Crystal	Case	Functional	Remark	Result
Ru growth on Ru(0001) by thermal ALD with sequential pulses of Ru(η6-ethylbenzene)(η4-1,3-cyclohexadiene) and H2	doses: 10 Pa for 2 s then 100 Pa for 10 s, with 5 s purges, PhEt: ethylbenzene, chd: 1,3-cyclohexadiene	a mean-field microkinetic model on r2SCAN+rVV10//rev-vdW-DF2 (worse than guessing on published processes)	this model missed its lab check; the model has no sink for the precursor's carbon, so any that stays limits growth; self-limited growth, with solid C favoured	net Ru growth per cycle (400 °C) 1.1 atoms/nm²
thermal ALD of RuSi on Ru/Si-terminated CsCl-type RuSi(110) from Ru(Me-amd)2(CO)2, then SiCl4, then H2	doses: 10 Pa for 2 s then 100 Pa for 10 s then 100 Pa for 10 s, with 5 s purges, Me-amd: N,N'-dimethylacetamidinate	a mean-field microkinetic model on optB88-vdW//rev-vdW-DF2 (worse than guessing on published processes)	this model missed its lab check; growth from the precursor alone may be false; the model has no sink for the precursor's carbon, so any that stays limits growth; saturation is unsure, as dense layers rebuild the surface; self-limited growth, off the film's composition, with solid Si3N4 favoured	net Ru growth per cycle (300 °C) 0.98 atoms/nm²; net Si growth per cycle (300 °C) 1.5 atoms/nm²